Simulation summary

O vacancy with added F near the amorphous SiO2/amorphous InGaZnO4 interface, at a depth of 6.4 Å in amorphous InGaZnO4 from interface 1 | DFT (r2SCAN) (remark: one site in one model; shallow levels aren't counted) | q for E_VBM ≤ EF ≤ E_CBM in a-InGaZnO4 1 e